Cs$_2$BaSrTe$_2$F$_2$ (space group P4mm, tetragonal)
functional: DFT (LDA)
calculated band gap: 1.17 eV

In$_2$Ga$_4$SeS$_5$ (space group Cm, monoclinic), under +5.4% shear between [010] and [100]
functional: GW (G₀W₀@r2SCAN)
calculated band gap: 2.25 eV

Sr$_2$Mn$_2$OSe$_2$F$_2$ (space group I4/mmm, tetragonal), antiferromagnetic order between adjacent (101) planes
functional: hybrid DFT (HSE06)
calculated band gap: 2.50 eV

RuFeCoGa (space group F-43m, cubic)
functional: HISS
calculated band gap: 0.00 eV

CoNi$_2$Sn$_3$ (space group P-3m1, trigonal), lattice fixed to that of CoNi$_2$Al$_3$
functional: DFT (r2SCAN)
calculated band gap: 0.00 eV

RbKCu$_4$Cl$_4$I$_2$ (space group Pm, monoclinic), under biaxial strain of +1.5% in the (100) plane
functional: hybrid DFT (HSE06)
calculated band gap: 3.44 eV

ordered ZnSe$_{0.5}$S$_{0.5}$ (space group P-4m2, tetragonal)
functional: DD-RSH-CAM
calculated band gap: 3.32 eV

VSn$_2$Se$_6$ (space group C2/m, monoclinic), under uniaxial strain of +1% in the [010] direction
functional: MS-PBEl
calculated band gap: 0.00 eV